Calculated properties

At the HSE06 level, La₂PAs (P4/mmm, tetragonal) (remark: doubtful: the gap is so narrow that the bands may be crossed or inverted) shows a calculated smallest direct gap of 0.090 eV.
According to rev-vdW-DF2, a film with its surfaces parallel to the (100) planes of Pt₂Al (film thickness ~11 Å) has a work function of 4.98 eV.
According to DD-PBE0, Mg_Lu in La₂YLuO₆ (P2₁/c, monoclinic) (on 1 of 4 sublattice sites) (remark: doubtful: the k-mesh, or the interpolation on it, may be too coarse) has a calculated widest gap near the Fermi level of 6.087 eV and a calculated gap between filled and empty levels of 0.296 eV.
At the r2SCAN+D3(BJ) level, HfSn₂Se₆ (P3̄m1, trigonal) shows a lattice constant a of 3.799 Å and a lattice constant c of 18.70 Å.
At the HSE06 level, SnGe₃Te₄ (Pm, monoclinic) shows a calculated widest gap near the Fermi level of 0.565 eV and a calculated gap between filled and empty levels of 0.565 eV.
According to rSCAN, BaHBr2 (P2/m) has a calculated band gap of 5.05 eV.
At the PBEsol level, Bi_S (site 1 of 2) in Cu₂CdSiS₃Te (Cm, monoclinic) (on 1 of 12 sublattice sites) (remark: doubtful) shows a net spin moment of the cell of 0.148 μB and a largest spin moment on one atom of 0.025 μB.
At the PBEsol level, Zr_Ta (site 1 of 3) in Hf₃Ta₄NbC₈ (P2/m, monoclinic) (on 1 of 8 sublattice sites) shows a substitution energy of -0.35 eV.